r²SCAN+rVV10 run on monoclinic SnSHI (space group #12) finished: density-of-states mass of conduction electrons = 0.69 mₑ, effective density of states in the conduction band at 300 K = 1.4e+19 per cm³, CB1–CB2 separation = 0.76 eV, effective mass of a hole (m*_h) = 1.3 mₑ, hole DOS mass m_dh = 3.5 mₑ, effective density of states for holes at T = 300 K = 1.7e+20 per cm³